DFT results

Compound & Space group & Case & Method & Remark & Result \\
\hline
Zr3W3N4 & C2 & neutral W vacancy (site 1 of 2), simulation box of 30 atoms & DFT (LDA) & - & average DOS within approximately ±0.4 eV of the Fermi level 0.385 states/eV per atom \\
CoGa4Al & I4/mcm & - & HISS & - & average DOS within approximately ±0.4 eV of the Fermi level 0.221 states/eV per atom \\
Hf3Ta2Ga3 & P-31m & neutral Hf vacancy, simulation box of 48 atoms & DFT (PBEsol) & - & average DOS within approximately ±0.4 eV of the Fermi level 0.650 states/eV per atom \\
Mg2Zn3Al & R-3m & Cu substituting for Zn, 1 in 12 & optPBE-vdW & - & average DOS within approximately ±0.4 eV of the Fermi level 0.336 states/eV per atom \\
La5InTe4 & I4/m & - & EV93 & - & average DOS within approximately ±0.4 eV of the Fermi level 0.571 states/eV per atom \\
Zr3PtNiAuZn3 & P3 & - & hybrid DFT (HSE06) & - & average DOS within approximately ±0.4 eV of the Fermi level 0.476 states/eV per atom \\
NbRhNi & Amm2 & substitutional Ti impurity at the Nb site (next to 2 Nb, 4 Ni and 6 Rh), Ti doping level: 25% & DFT (PBEsol) & - & average DOS within approximately ±0.4 eV of the Fermi level 0.701 states/eV per atom \\
Hf2Zr3C2N3 & R3m & B substituting for C (next to 3 Hf and 3 Zr), 1 in 8 & vdW-DF-cx & - & average DOS within approximately ±0.4 eV of the Fermi level 0.236 states/eV per atom \\
TaNb2Mo13 & P4/mmm & - & OFR2 & doubtful & average DOS within approximately ±0.4 eV of the Fermi level 0.485 states/eV per atom \\
Heusler TiCu2Al & - & substitutional Ge impurity at the Ti site, 1 out of 8 & DFT (LDA) & - & average DOS within approximately ±0.4 eV of the Fermi level 0.389 states/eV per atom \\
Li3Ca3Zn5Sn & Imm2 & - & SG4 & - & average DOS within approximately ±0.4 eV of the Fermi level 0.485 states/eV per atom \\
12R-Ba4ZrRu3O12 & - & - & BEEF-vdW & - & average DOS within approximately ±0.4 eV of the Fermi level 0.409 states/eV per atom; near-EF spin polarization -33.41 %; largest local magnetic moment (spin contribution) 1.057 Bohr magnetons \\
FeSi-type PdAl & - & - & DFT (PBEsol) & - & average DOS within approximately ±0.4 eV of the Fermi level 0.272 states/eV per atom \\
Ti2AlN & P6_3/mmc & substitutional Na impurity at the Ti site, 1 out of 16 & DFT (r2SCAN) & - & average DOS within approximately ±0.4 eV of the Fermi level 0.415 states/eV per atom \\
CaPtAs & P-6m2 & - & r²SCAN-L & doubtful & average DOS within approximately ±0.4 eV of the Fermi level 0.427 states/eV per atom \\
Fe2Co3Pt2Ni & C2 & substitutional Li impurity at the Ni site, 1 out of 4 & DFT (r2SCAN) & - & average DOS within approximately ±0.4 eV of the Fermi level 0.709 states/eV per atom; near-EF spin polarization -64.17 %; total spin moment per cell 50.11 Bohr magnetons; largest local magnetic moment (spin contribution) 3.087 Bohr magnetons \\
Suzuki-type Li6FeCl8 & - & substitutional Br impurity at the Cl site (6-fold site), Br doping level: 6.25% & DFT (r2SCAN) & doubtful: the average over energy may be far from the value at the Fermi level itself, and can even change the other way & average DOS within approximately ±0.4 eV of the Fermi level 0.188 states/eV per atom \\
Ba2Pd4CuSn3 & P-4m2 & - & HISS & - & average DOS within approximately ±0.4 eV of the Fermi level 0.454 states/eV per atom \\
La4RhIn & C2/c & substitutional Cd impurity at the In site, 1 out of 4 & hybrid DFT (HSE06) & - & average DOS within approximately ±0.4 eV of the Fermi level 0.801 states/eV per atom \\
Sr3Fe2CoO9 & P-3m1 & - & DFT (PBEsol) & - & average DOS within approximately ±0.4 eV of the Fermi level 0.318 states/eV per atom; near-EF spin polarization -52.86 %; largest local magnetic moment (spin contribution) 2.517 Bohr magnetons \\
Mg4Pd5Au4 & P-1 & Zn substituting for Pd (next to 3 Au, 5 Mg and 4 Pd), 1 in 10 & DFT (PBEsol) & - & average DOS within approximately ±0.4 eV of the Fermi level 0.331 states/eV per atom \\
LaZnRhGe2 & I-4m2 & neutral C at an interstitial site, simulation box of 25 atoms & DFT (r2SCAN) & - & average DOS within approximately ±0.4 eV of the Fermi level 0.407 states/eV per atom \\
Ra2LuMoO6 & Fm-3m & - & SOGGA & - & average DOS within approximately ±0.4 eV of the Fermi level 0.359 states/eV per atom \\
NbO & Pm-3m & substitutional Li impurity at the Nb site, Li doping level: 16.7% & LDA (VWN) & - & average DOS within approximately ±0.4 eV of the Fermi level 0.408 states/eV per atom \\